Simulation summary

r2SCAN+rVV10 predicts that the 121Sb Mössbauer spectrum of BaPdAuSb2 (space group P21/m) has an average isomer shift relative to InSb of -0.12 mm/s.
r2SCAN+rVV10 predicts that the 121Sb Mössbauer spectrum of La6Sb3P2Se (space group C2/m) has an average isomer shift relative to InSb of 1.06 mm/s.
DFT-r2SCAN predicts that the 121Sb Mössbauer spectrum of Hf2TiPd4Sb4 (space group I-42m) has an average isomer shift relative to InSb of 1.79 mm/s.
r2SCAN+rVV10 gives the 121Sb Mössbauer spectrum of CsNaSb2 (space group Pnma) an average isomer shift relative to InSb of -0.62 mm/s.